Calculated properties

formula & symmetry & functional & result \\
\hline
orthorhombic GeNiSiY & #63 & r2SCAN meta-GGA & ratio of the second-greatest to the greatest of the three principal plasma energies 0.96; share of sunlight that a flat surface absorbs 46 %; transmittance of daylight through a film 10 nm thick 25 %; plasmonic quality −ε1/ε2 at 633 nm 0.00; reflectance at 633 nm 49 %; contrast of the reflectance between polarisations at 633 nm 6 points \\
monoclinic C$_{6}$Ta$_{5}$Zr & #12 & r2SCAN meta-GGA & ratio of the second-greatest to the greatest of the three principal plasma energies 0.99; share of sunlight that a flat surface absorbs 34 %; transmittance of daylight through a film 10 nm thick 52 %; plasmonic quality −ε1/ε2 at 633 nm 0.98; reflectance at 633 nm 65 %; contrast of the reflectance between polarisations at 633 nm 1 points \\
rhombohedral Ni$_{3}$Y & #166 & r2SCAN meta-GGA & ratio of the second-greatest to the greatest of the three principal plasma energies 1; share of sunlight that a flat surface absorbs 36 %; transmittance of daylight through a film 200 nm thick 0.00 %; plasmonic quality −ε1/ε2 at 555 nm 0.37; reflectance at 555 nm 62 %; contrast of the reflectance between polarisations at 555 nm 1 points \\
monoclinic SbSe$_{4}$Te & #10 & r²SCAN+rVV10 & ratio of the second-greatest to the greatest of the three principal plasma energies 0.93; share of sunlight that a flat surface absorbs 56 %; transmittance of daylight through a film 10 nm thick 19 %; plasmonic quality −ε1/ε2 at 633 nm 0.00; reflectance at 633 nm 47 %; contrast of the reflectance between polarisations at 633 nm 6 points \\